Computed values

According to GGA-PBE, La3NbO7 in Cmcm has a hole mass (harmonic mean over directions) of 2.224 m_e.